According to r²SCAN+rVV10, the ligand transfer F* + SiBr4 → Br* + SiFBr3, which hands Br to the added Al atom (originally bonded to 5 F) on α-AlF<sub>3</sub>(01-12) plus one AlF<sub>3</sub> unit (1.92 nm² cell) has a Br-Al separation at the saddle point (bond formed in the reaction) of 2.40 angstrom, a Si-F separation at the saddle point (bond formed in the reaction) of 1.81 angstrom, a silicon-bromine distance in the transition-state geometry, for the bond that breaks of 2.63 angstrom, a fluorine-aluminum distance in the transition-state geometry, for the bond that breaks of 1.83 angstrom and an ω<sub>imag</sub> at the TS, lower bound on its absolute value of 28 cm⁻¹.